Q: What does rMS-RPBEl give for a neutral rhodium-on-hafnium antisite (Rh(Hf)) in HfRhNiSn (space group F-43m, no. 216) (supercell size: 32 atoms, reference: pure elements) (remark: doubtful: it includes the strain energy of another functional's geometry)?
A: The energy of formation is 2.11 eV.

Task: estimate the SOGGA result for a neutral Zr interstitial in HfZr3N2 (space group P-3m1) (36-atom cell, from the pure elements) (remark: doubtful: it includes the strain energy of another functional's geometry).
Answer: energy of formation 5.15 eV

Task: estimate the DFT (LDA) result for a neutral tellurium vacancy (V(Te)) (next to 1 Ga and 5 In) in ordered In0.625Ga0.375Te (space group I4/mmm, no. 139) (supercell size: 32 atoms, reference: pure elements) (remark: doubtful: it includes the strain energy of another functional's geometry).
Answer: energy of formation 1.90 eV

Task: estimate the optPBE-vdW result for a neutral palladium-on-copper antisite (Pd(Cu)) (next to 6 Cu and 8 Pd) in Pd6Cu5Ge (space group Immm, no. 71) (supercell size: 24 atoms, reference: pure elements) (remark: doubtful: it includes the strain energy of another functional's geometry).
Answer: energy of formation 0.53 eV

Task: estimate the hybrid DFT (HSE06) result for a neutral tellurium-on-mercury antisite (Te(Hg)) (site 2 of 3) in Cd4Hg3Te7 (space group Imm2, no. 44) (supercell size: 28 atoms, reference: pure elements) (remark: doubtful: it includes the strain energy of another functional's geometry).
Answer: energy of formation 1.94 eV

Q: What does DFT-PBEsol give for a neutral aluminum vacancy (V(Al)) in Zr6AlO (space group R-3, no. 148) (supercell size: 32 atoms, reference: pure elements)?
A: The energy of formation is 3.72 eV.

Task: estimate the DFT-PBEsol result for neutral hydrogen at an interstitial site (H(i)) in ScPdZn4 (space group F-43m, no. 216) (supercell size: 24 atoms, reference: pure elements).
Answer: energy of formation 0.61 eV

Task: estimate the DFT (LDA) result for a neutral fluorine interstitial (F(i)) in K2IrF6 (space group P-3m1, no. 164) (supercell size: 27 atoms, reference: pure elements) (remark: doubtful: it includes the strain energy of another functional's geometry).
Answer: energy of formation -1.17 eV

Task: estimate the r2SCAN+D3(BJ) result for a neutral Cu-on-In antisite in Au4Cu3In (space group C2/m) (32-atom cell, from the pure elements) (remark: doubtful).
Answer: energy of formation 0.50 eV

Task: estimate the r2SCAN+rVV10 result for a neutral Cl vacancy (site 2 of 3) in WCl4 (space group C2/m) (40-atom cell, Cl-rich).
Answer: energy of formation 3.37 eV

Q: What does r2SCAN+rVV10 give for a neutral palladium vacancy (V(Pd)) (next to 11 Cu and 1 Pd) in Pd3Cu13 (space group Amm2, no. 38) (palladium-rich, 32 atoms/cell)?
A: The energy of formation is 1.79 eV.

Q: What does DFT (r2SCAN) give for a neutral Lu vacancy in LuCrO4 (space group I41/amd) (36-atom cell, from the pure elements) (remark: doubtful)?
A: The energy of formation is 8.83 eV.

Q: What does hybrid DFT (HSE06) give for a neutral hydrogen vacancy (V(H)) in SrHOI (space group C2/m, no. 12) (supercell size: 32 atoms, reference: pure elements) (remark: doubtful: it includes the strain energy of another functional's geometry)?
A: The energy of formation is 3.06 eV.

Task: estimate the DFT (r2SCAN) result for a neutral Li interstitial in LaYbO3 (space group Pnma) (40-atom cell, from the pure elements) (remark: doubtful: it includes the strain energy of another functional's geometry).
Answer: energy of formation 2.81 eV

Q: What does r2SCAN+D4 give for a neutral arsenic vacancy (V(As)) (site 3 of 5) in InGa2B2As5 (space group Cm, no. 8) (supercell size: 30 atoms, reference: pure elements) (remark: doubtful: it includes the strain energy of another functional's geometry)?
A: The energy of formation is 3.44 eV.

Task: estimate the PET-OMat-S (machine-learned potential) result for a neutral yttrium-on-magnesium antisite (Y(Mg)) in MgY2N (space group P63/mmc, no. 194) (supercell size: 32 atoms, reference: pure elements).
Answer: energy of formation 0.07 eV